First-principles data

Within HSE06, a neutral N vacancy (next to 3 Mo and 3 Nb) in ZrNb2MoN4 (P3m1) (32-atom cell) is found to have a density of states within about 0.4 eV of the Fermi energy of 0.325 states/eV per atom.

RhPdAs (10-10) (P-62m, hexagonal) (d_slab = 11.1 Å) was studied in r2SCAN, where its density of states within about 0.2 eV of the Fermi energy equals 0.380 states/eV per atom.

Within PBEsol, a neutral vacancy on the Ge sublattice (next to 2 Ge and 2 Sn) in ordered Sn0.5Ge0.5 (Cm, monoclinic) (cell size N_atoms = 36) is found to have a density of states within about 0.4 eV of the Fermi energy of 0.247 states/eV per atom.

The (10-10) surface of HfPtAl (P-62m) (12.3 Å film) was studied in r²SCAN+SOC, where its density of states within about 0.2 eV of the Fermi energy equals 0.473 states/eV per atom.

rock-salt NdP (001) (d_slab = 5.8 Å) was studied in HSE06, where its magnetic moment per atom equals 1.50 μB/atom.

RuCo4Ni2 (100) (I4mm, tetragonal) (d_slab = 3.8 Å) was studied in BEEF-vdW, where its magnetic moment per atom equals 1.21 μB/atom.

Within PBEsol, Au6In2Sn (100) (C2/m, monoclinic) (d_slab = 6.5 Å) is found to have an E_surf of 0.89 J/m².

Within r2SCAN, In3GaP3Sb (010) (Amm2, orthorhombic) (d_slab = 20.9 Å) is found to have an electron affinity (EA) of 4.25 eV.